Simulation summary

Formula, Symmetry, Theory, Remark, Enthalpy of mixing ΔH_mix with respect to pure P63/mmc cadmium and P63/mmc magnesium [meV per atom]
MgCd5, P-62m, PET-OMAD-S (machine-learned potential), doubtful: it relaxed to a cell whose proportions differ from the given one's by over 8%, -48.05